* hexagonal BiPtSr (P-6m2): r2SCAN+rVV10 formation energy per atom -0.83 eV/atom
* orthorhombic Cd3Hg2MgZn2 (Amm2): r²SCAN formation energy per atom 0.03 eV/atom
* cubic GaMg3 (Pm-3m): r²SCAN formation energy per atom -0.08 eV/atom
* orthorhombic B2OS2 (Cmcm): r2SCAN+rVV10 formation energy per atom -1.07 eV/atom
* K2TeI2Br4 (I4/m): r2SCAN+rVV10 formation energy per atom -1.04 eV/atom
* trigonal N2Sn2Ti3V (P3m1): r²SCAN formation energy per atom -1.04 eV/atom
* hexagonal Au3Cs4Pt (P-6m2): r2SCAN+rVV10 formation energy per atom -0.24 eV/atom
* monoclinic BrHORb2 (P21/m): r2SCAN+rVV10 formation energy per atom -1.66 eV/atom
* monoclinic osmium diphosphide (P21/m), spin-restricted: r²SCAN formation energy per atom -0.37 eV/atom; vs experiment: OsP2 (Pnnm): formation enthalpy -31.5 kcal/mol (298 K)
* tetragonal AgI2Li (P-4m2): r2SCAN+rVV10 formation energy per atom -0.80 eV/atom
* triclinic AgCr2Li3O8 (P-1): r²SCAN formation energy per atom -1.86 eV/atom
* rhombohedral Mo3O8Zn2 (R3m): r²SCAN formation energy per atom -1.95 eV/atom
* rhombohedral CCuSc3 (R-3c): r2SCAN+rVV10 formation energy per atom -0.41 eV/atom
* cubic MgPdSn (F-43m): GGA-PBEsol formation energy per atom -0.55 eV/atom
* monoclinic AlCoTh (C2/m): GGA-PBEsol formation energy per atom -0.50 eV/atom
* hexagonal strontium monoxide (P63/mmc): r2SCAN+rVV10 formation energy per atom -2.96 eV/atom; vs experiment: SrO (Fm-3m): formation enthalpy -590.4 kJ/mol, or -3.06 eV/atom (298 K)